Simulation summary

Within r2SCAN, Mg-site Hg (Hg_Mg) in periclase (MgO) (charge 0, atom: Mg with 6 O at 1.98 to 2.12 Å, 4.3 Å from the defect) is found to have a ground-state q_Bader(Mg) of 1.66 e and a Bader charge difference Δq of Mg (defective minus pristine crystal) of -0.01 e.